## Sc₂GaAl₃N₆ in C2/m
PBE results
remark: doubtful
conduction-band effective mass: 0.48 m0

## ordered Sn₀.₁Ge₀.₁Si₀.₈C in C222
PBE results
conduction-band effective mass: 0.31 m0